Calculated properties

Formula  Space group  Case  Theory  Remark  Result
cubic ruthenium metal (Ru)  Fm-3m  Sc_Ru at the ISF on the (111) plane, relative to its site in the bulk  PBEsol on rescaled r2SCAN geometries (VASP)  not checked against measurements  site energy at 1.1 Å from the fault center (hexagonal stacking) 0.415 eV; site energy ΔE in a cubic (ABC) stacking environment, 3.2 Å from the central plane of the planar defect 0.053 eV; site energy ΔE in a cubic (ABC) stacking environment, 5.4 Å from the central plane of the planar defect -0.114 eV
hexagonal carborundum (SiC)  P63mc  P_Si at the (4,1) SF on (0001), 4H polytype, Zhdanov numbers counted towards the Si face, charge +1, relative to its cubic site in the bulk on the polar fault's lower-energy side  r2SCAN (VASP)  not checked against measurements; uncertain by about 0.005 eV from the potential step across the fault  E_site at d = 0.3 Å from the fault center (cation-face side, cubic layer) 0.101 eV; E_site (cubic stacking, 2.2 Å from the fault midplane toward the anion face) 0.036 eV; relative energy of the site with local hexagonal stacking 2.8 Å from the fault midplane on the cation-face side 0.177 eV; E_site (cubic stacking, 4.7 Å from the fault midplane toward the anion face) -0.003 eV; relative energy of the site with local hexagonal stacking 10.4 Å from the fault midplane on the cation-face side 0.114 eV
cubic gallium(III) arsenide (GaAs)  F-43m  C_Ga at the (111) CTB, a rotation twin, charge +1, relative to its site in the bulk on the polar fault's lower-energy side  r2SCAN (VASP)  not checked against measurements; uncertain by about 0.005 eV from the potential step across the fault  relative defect energy ΔE at a hexagonal (h) site 1.2 Å from the fault mid-plane towards the anion-polar face 0.030 eV; E_site at d = 2.0 Å from the fault center (cation-face side, cubic layer) -0.036 eV; E_site (cubic stacking, 4.5 Å from the fault midplane toward the anion face) 0.015 eV; E_site at d = 5.3 Å from the fault center (cation-face side, cubic layer) -0.005 eV
cubic germanium (Ge)  Fd-3m  substitutional Ti on the Ge site at the (111) extrinsic stacking fault, charge 0, relative to its site in the bulk  r2SCAN (VASP)  not checked against measurements  site energy ΔE in a cubic (ABC) stacking environment, 1.2 Å from the central plane of the planar defect -0.073 eV; site energy at 2.0 Å from the fault center (hexagonal stacking) -0.106 eV; site energy at 4.5 Å from the fault center (hexagonal stacking) -0.115 eV; site energy ΔE in a cubic (ABC) stacking environment, 5.3 Å from the central plane of the planar defect -0.064 eV; site energy ΔE in a cubic (ABC) stacking environment, 8.6 Å from the central plane of the planar defect 0.001 eV
cubic elemental silver (Ag)  Fm-3m  Sb_Ag at the (111) CTB, relative to its site in the bulk  r2SCAN (VASP)  not checked against measurements  site energy at 0.0 Å from the fault center (hexagonal stacking) -0.030 eV; site energy ΔE in a cubic (ABC) stacking environment, 2.4 Å from the central plane of the planar defect -0.018 eV; site energy ΔE in a cubic (ABC) stacking environment, 4.8 Å from the central plane of the planar defect -0.001 eV
InP  F-43m  Se on P's site at the coherent twin boundary on (111), a rotation twin, charge +1, relative to its site in the bulk on the polar fault's lower-energy side  r2SCAN (VASP)  not checked against measurements; uncertain by about 0.005 eV from the potential step across the fault  relative energy of the site with local hexagonal stacking 1.3 Å from the fault midplane on the cation-face side -0.009 eV; E_site (cubic stacking, 2.1 Å from the fault midplane toward the anion face) 0.014 eV; E_site at d = 4.7 Å from the fault center (cation-face side, cubic layer) 0.000 eV; E_site (cubic stacking, 5.6 Å from the fault midplane toward the anion face) 0.015 eV
Si  P63/mmc  interstitial Na at the I3 (T2) stacking fault on (0001), charge +1, relative to its lowest site in the bulk  r2SCAN (VASP)  not checked against measurements  E_seg (0.0 Å from the fault midplane, coordinated by 6 Si) 0.010 eV; E_seg (2.8 Å from the fault midplane, coordinated by 4 Si) 0.715 eV; E_seg (3.5 Å from the fault midplane, coordinated by 4 Si) 0.715 eV; E_seg (15.8 Å from the fault midplane, coordinated by 6 Si) 0.000 eV
cubic gallium(III) phosphide (GaP)  F-43m  Cd_Ga at the (111) CTB, a rotation twin, charge -1, relative to its site in the bulk on the polar fault's lower-energy side  HSE06 on r2SCAN geometries (VASP)  not checked against measurements; uncertain by about 0.005 eV from the potential step across the fault  relative defect energy ΔE at a hexagonal (h) site 1.2 Å from the fault mid-plane towards the anion-polar face -0.029 eV; E_site at d = 2.0 Å from the fault center (cation-face side, cubic layer) -0.008 eV